First-principles data

hydroxylated (-111) face of monoclinic-phase HfO2 bearing 2.3 terminal and 2.3 bridging OH groups per square nanometer, Hf atom (in C4H12HfN2; bonded to 2 N, and to 4 O of the surface) of the adsorbed product of the step O-H* + O-Hf(NMe2)3* → (O)2Hf(NMe2)2* + HNMe2 (earlier: Hf(NMe2)4 binds at O-H and loses NMe2 as HNMe2), at a coverage of 0.76/nm² | HSE06 ΔSCF on r²SCAN+rVV10 geometries (remark: not checked against measurements; the product may have lower forms; less sure for a transition metal in a compound) | Hf 4f7/2 core-level shift referenced to Hf bound to 4 N in gaseous TDMAH 0.12 eV